DFT results

With r2SCAN meta-GGA, we obtain for Ta$_{3}$Fe (Fm$\bar{3}$m) an electronic DOS in a window of about ±0.4 eV centered on the Fermi energy of 0.747 states/eV per atom.

With DFT (PBEsol), we obtain for Ag at the Au position ($\mathrm{Ag_{Au}}$) in NaAu$_{2}$ (Fd$\bar{3}$m) (1/16 substitution) (remark: doubtful: the k-mesh, or the interpolation on it, may be too coarse) an electronic DOS in a window of about ±0.4 eV centered on the Fermi energy of 0.258 states/eV per atom.

Calculations on C at the B position ($\mathrm{C_{B}}$) (3-fold site) in Ru$_{2}$B$_{3}$ (P6$_{3}$/mmc) (5.56% C doping) with DFT-LDA yield an electronic DOS in a window of about ±0.4 eV centered on the Fermi energy of 0.255 states/eV per atom.

Calculations on RuCuAl$_{4}$ (R$\bar{3}$m) with MS2 (remark: doubtful: the average over energy may be far from the value at the Fermi level itself, and can even change the other way) yield an electronic DOS in a window of about ±0.4 eV centered on the Fermi energy of 0.372 states/eV per atom.

Calculations on Mn at the Al position ($\mathrm{Mn_{Al}}$) in Cr3Si-type Mo$_{3}$Al (25% Mn doping) with AM05 yield an electronic DOS in a window of about ±0.4 eV centered on the Fermi energy of 0.646 states/eV per atom, a spin polarisation in the vicinity of the Fermi level of 15.09 %, a cell spin magnetic moment of 2.84 μ_B and a largest local magnetic moment (spin contribution) of 2.386 μ_B.

Calculations on CoNi$_{3}$SiGe$_{3}$ (Pm) with r2SCAN meta-GGA yield an electronic DOS in a window of about ±0.4 eV centered on the Fermi energy of 0.316 states/eV per atom.

Calculations on dhcp aluminum (P6$_{3}$/mmc) with LAK (remark: doubtful) yield an electronic DOS in a window of about ±0.4 eV centered on the Fermi energy of 0.392 states/eV per atom.

With DFT-LDA, we obtain for a neutral Ge-on-C antisite in Sn3CGe2 (P3m1) (24-atom cell) an electronic DOS in a window of about ±0.4 eV centered on the Fermi energy of 0.147 states/eV per atom.

Calculations on Al at the Si position ($\mathrm{Al_{Si}}$) (3-fold site) in Ni$_{7}$Si$_{4}$ (P$\bar{6}$m2) (25% Al doping) with revPBE (remark: doubtful: the average over energy may be far from the value at the Fermi level itself, and can even change the other way) yield an electronic DOS in a window of about ±0.4 eV centered on the Fermi energy of 0.530 states/eV per atom.

With PW91, we obtain for η-MgZn2 (P63/mmc) an electronic DOS in a window of about ±0.4 eV centered on the Fermi energy of 0.237 states/eV per atom.

With DFT (PBE), we obtain for Pd substituting for Ni in V3Co2NiSi3 (P3m1) (1 in 4) an electronic DOS in a window of about ±0.4 eV centered on the Fermi energy of 0.539 states/eV per atom, a spin polarisation in the vicinity of the Fermi level of 15.15 %, a cell spin magnetic moment of 3.499 μ_B and a largest local magnetic moment (spin contribution) of 0.529 μ_B.

With LAK, we obtain for a neutral vacancy on the Pt sublattice ($\mathrm{V_{Pt}}$) in ZrPtSi$_{2}$ (Pmc2$_{1}$) (cell size N$_{atoms}$ = 32) an electronic DOS in a window of about ±0.4 eV centered on the Fermi energy of 0.415 states/eV per atom.